[GGA-PBEsol] La2RuAlO6 [P4/mmm]: mean atomic volume = 11 Å³ per atom